Nb2CSSe, neutral Se vacancy in a sheet, 35-atom cell, from the pure elements by DFT-LDA (remark: doubtful: it includes the strain energy of another functional's geometry) → E_f 1.96 eV
Ba3In3Ga2 (#194), V_In⁰ center, 32-atom cell, chemical potentials of the pure elements by DFT (r2SCAN) → E_f 1.66 eV
Pd9AuSn2 (#123), Au_Sn⁰ center, 24-atom cell, chemical potentials of the pure elements by MS1 (remark: doubtful: it includes the strain energy of another functional's geometry) → E_f 1.86 eV
CaIr2SiGe (#129), Ge_Si⁰ center, 30-atom cell, chemical potentials of the pure elements by DFT (PBEsol) → E_f 0.77 eV
NaGdS2 (R-3m), neutral Na vacancy, 28-atom cell, from the pure elements by hybrid DFT (HSE06) (remark: doubtful: it includes the strain energy of another functional's geometry) → E_f 4.09 eV
TaNi5 (#216), V_Ni⁰ center (16-fold site), Ni-rich case, periodic cell with 24 atoms by DFT (PBEsol) → E_f 2.17 eV
KThCuS3 (#63), V_S⁰ center (6-fold site), 36-atom cell, chemical potentials of the pure elements by vdW-DF2 (remark: doubtful: it includes the strain energy of another functional's geometry) → E_f 4.02 eV
Zr2TiAl3 (P63/mmc), neutral Al-on-Zr antisite, 36-atom cell, from the pure elements by SevenNet-l3i5 (machine-learned potential) → E_f 0.34 eV